Calculated properties

crystal & symmetry & system & theory & remark & formation enthalpy [eV] \\
\hline
cubic GaP & - & neutral Va_Ga, 32-atom simulation cell, P-rich chemical potentials & PET-OMat-S (machine-learned potential) & - & 3.4 \\
InGa3Te2Se2 & P3m1 & neutral Ga_Te (next to 3 Ga), 32-atom supercell, referenced to the pure elements & r²SCAN+D3(BJ) & - & 2.3 \\
fcc Cu & - & neutral H_i, 27-atom supercell, referenced to the pure elements & vdW-DF-cx & doubtful: it includes the strain energy of another functional's geometry & 0.4 \\
Ga6P5As & P3m1 & neutral Va_P (site 2 of 5), 36-atom supercell, referenced to the pure elements & r²SCAN & - & 3.9 \\
Ga5AlN3P3 & P3m1 & neutral Va_Ga (site 5 of 5), 48-atom supercell, referenced to the pure elements & MACE-MPA-0+D3(BJ) (machine-learned potential) & - & 3.7 \\
Ba2ZrTiO6 & Fm-3m & neutral Va_O, 30-atom supercell, referenced to the pure elements & PBE & - & 5.9 \\
TaNbVN3 & P3m1 & neutral Ta_V, 24-atom supercell, referenced to the pure elements & LDA & doubtful & -0.2 \\
BaSrNb2O6 & P4/mmm & neutral Sr interstitial, 30-atom cell, from the pure elements & SevenNet-l3i5 (machine-learned potential) & - & 6.5 \\
wurtzite BeO & P6_3mc & neutral Va_Be, in-plane strain: +2.4% biaxial, plane: (0001), cell size: 36 atoms, μ_Be at the Be-rich limit & r²SCAN & doubtful: it includes the strain energy of another functional's geometry & 9.0 \\
Nb3Ga2 & P4/mbm & neutral Va_Nb (6-fold site), 30-atom simulation cell, Ga-rich chemical potentials & LDA & doubtful: it includes the strain energy of another functional's geometry & 2.9 \\
L12 Pd3Au & - & neutral Va_Pd, 32-atom simulation cell, Au-rich chemical potentials & PET-OMAD-S (machine-learned potential) & - & 1.3 \\
GeSi2N4 & Cc & neutral Va_Ge, 28-atom supercell, referenced to the pure elements & SevenNet-l3i5 (machine-learned potential) & - & 7.8 \\
ordered Al0.75In0.25Sb & P-43m & neutral Al_In, 32-atom supercell, referenced to the pure elements & PET-OMat-S (machine-learned potential) & - & -0.1 \\
dhcp Ag & - & neutral Va_Ag (site 2 of 2), 36-atom supercell, referenced to the pure elements & MEAM (force field) & - & 1.0 \\
zinc-blende CdTe & F-43m & neutral O interstitial, 32-atom cell, Cd-rich & PBE & - & -0.1 \\
ThNi2 & Fd-3m & neutral B_i, 24-atom simulation cell, Th-rich chemical potentials & r²SCAN & - & 0.3 \\